First-principles data

At the r2SCAN molecular dynamics level, the recoil ejection of F from the surface of initially bare cubic TaN(100), then modified (N replaced by 3 F: 2.6 per nm²) (momentum imparted along the outward normal to the topmost atom, F, held to the surface by 1 F-Ta bond, 0.77 nm² surface cell at 0 K) (remark: not checked against measurements; the fragment may still share charge with the slab where its flight was stopped; r2SCAN probably overstates the slab's magnetism) shows an outward kinetic energy of the emitted fluorine atom far from the surface, estimated for a recoil of 6.487 eV of 0.20 eV.
At the r2SCAN molecular dynamics level, the recoil ejection of F from the surface of initially clean Mo(110) surface with F at a coverage of 14.3 × 10¹⁴ cm⁻² (0.84 nm² slab at 0 K, outermost F launched along the outward normal, 2 bonds to substrate Mo) (remark: not checked against measurements) shows an outward kinetic energy of the emitted fluorine atom far from the surface, estimated for a recoil of 5.598 eV of 0.26 eV and an outward kinetic energy of the emitted fluorine atom far from the surface, estimated for a recoil of 7.51 eV of 2.18 eV.